compound; system; method; remark; result
isolated neutral Co–Tl atom pair; stationary Tl atom bombarded by Co at the stated lab energy, classical treatment, repulsive wall only, lowest state found; scalar-relativistic r²SCAN; not checked against measurements; "cross-section for nuclear stopping at an energy of 129 eV 210 eV Å²; cross-section for nuclear stopping at an energy of 387 eV 399 eV Å²; cross-section for nuclear stopping at an energy of 1288 eV 741 eV Å²; cross-section for nuclear stopping at an energy of 3865 eV 1240 eV Å²"
isolated neutral Nb–Hg atom pair; stationary Hg atom bombarded by Nb at the stated lab energy, classical treatment, repulsive wall only, lowest state found; scalar-relativistic r²SCAN; not checked against measurements; "cross-section for nuclear stopping at an energy of 146 eV 344 eV Å²; cross-section for nuclear stopping at an energy of 439 eV 665 eV Å²; cross-section for nuclear stopping at an energy of 1463 eV 1290 eV Å²; cross-section for nuclear stopping at an energy of 4389 eV 2150 eV Å²"
an isolated pair of neutral As and Sb atoms; lowest electronic state found, classical scattering by the repulsive part of the potential, Sb striking As at rest, by laboratory energy; scalar-relativistic r²SCAN; not checked against measurements; "cross-section for nuclear stopping at an energy of 263 eV 588 eV Å²; cross-section for nuclear stopping at an energy of 788 eV 1120 eV Å²; cross-section for nuclear stopping at an energy of 2625 eV 2100 eV Å²; cross-section for nuclear stopping at an energy of 7875 eV 3290 eV Å²"
isolated neutral He–Br atom pair; stationary Br atom bombarded by He at the stated lab energy, classical treatment, repulsive wall only, lowest state found; scalar-relativistic r²SCAN; not checked against measurements; "cross-section for nuclear stopping at an energy of 105 eV 13.9 eV Å²; cross-section for nuclear stopping at an energy of 315 eV 20.4 eV Å²; cross-section for nuclear stopping at an energy of 1050 eV 25.1 eV Å²; cross-section for nuclear stopping at an energy of 3150 eV 26.9 eV Å²"
isolated neutral Tc–Hg atom pair; stationary Tc atom bombarded by Hg at the stated lab energy, classical treatment, repulsive wall only, lowest state found; scalar-relativistic r²SCAN; not checked against measurements; "cross-section for nuclear stopping at an energy of 305 eV 735 eV Å²; cross-section for nuclear stopping at an energy of 915 eV 1420 eV Å²; cross-section for nuclear stopping at an energy of 3049 eV 2760 eV Å²; cross-section for nuclear stopping at an energy of 9146 eV 4660 eV Å²"
isolated neutral Rb–Rh atom pair; stationary Rb atom bombarded by Rh at the stated lab energy, classical treatment, repulsive wall only, lowest state found; scalar-relativistic r²SCAN; not checked against measurements; "cross-section for nuclear stopping at an energy of 220 eV 500 eV Å²; cross-section for nuclear stopping at an energy of 661 eV 984 eV Å²; cross-section for nuclear stopping at an energy of 2204 eV 1860 eV Å²; cross-section for nuclear stopping at an energy of 6612 eV 2900 eV Å²"
isolated neutral Cd–Hg atom pair; stationary Hg atom bombarded by Cd at the stated lab energy, classical treatment, repulsive wall only, lowest state found; scalar-relativistic r²SCAN; not checked against measurements; "cross-section for nuclear stopping at an energy of 156 eV 421 eV Å²; cross-section for nuclear stopping at an energy of 468 eV 821 eV Å²; cross-section for nuclear stopping at an energy of 1560 eV 1570 eV Å²; cross-section for nuclear stopping at an energy of 4681 eV 2640 eV Å²"